Simulation summary

Within rev-vdW-DF2, the reaction NH3* → NH2* + H* on Ru(0001) precovered with 1.9 Me-amd per nm² (1.59 nm² cell, Me-amd: N,N'-dimethylacetamidinate) is found to have a N–H distance in the transition state, breaking bond of 1.41 Å, a magnitude of the TS imaginary frequency with the slab atoms held fixed of 1207 cm⁻¹, a transition-state net Bader charge of the adsorbate of -0.14 e and a ΔE_ZPE‡ for the forward reaction of -0.17 eV. gaseous MgEt(NH2) (name: amido(ethyl)magnesium) was studied in binary-encounter-Bethe (BEB) theory on G0W0 levels//ωB97X-D3(BJ) (remark: not checked against measurements), where its electron energy E_max at peak ionization cross section equals 66 eV. Within r²SCAN on HSE06 geometries, Ta_i in α-Al2O3 (R-3c, rhombohedral) (charge -1, spin 1, about C1 symmetry, nucleus: Ta with 5 O at 2.14 to 2.23 Å and 2 Al at 2.34 Å, part of the defect and with the most spin) (remark: this charge is never the stable one; the ground state is unsure) is found to have a ∫(ρ↑ − ρ↓) dV over the atom's Voronoi cell of 1.214 electrons. An O atom (bonded to 1 Ga and 2 Zn; 3.15 Å from the defect) at an O vacancy holding one H (charge -1; as H on metal; the missing O was bonded to 1 Ga and 3 Zn; nearest metals Zn at 1.7 Å, Zn at 1.9 Å, Ga at 2.2 Å, Zn at 2.6 Å and Ga at 3.2 Å) in amorphous Ga-Zn mixed oxide with a molar Ga-to-Zn ratio of 1:1 was studied in r2SCAN (remark: not checked against measurements; a learned potential made the glass; metals trap two of the electrons; without the cell's charged background, about 0.2 eV higher per unit of positive charge; with the core hole its sign may differ), where its O 1s binding energy shift without final-state effects, relative to the O average in the defect-free film equals -0.51 eV and its initial-state O 1s core-level shift (CLS) from the same atom's binding energy in the pristine structure equals -0.30 eV.